MgS (100)/BiGaO₃ (010) heterojunction, fit 3
functional: r2SCAN+rVV10 with HSE06 band edges
VBM of the film relative to the substrate: -0.557 eV
CBM of the film relative to the substrate: 0.337 eV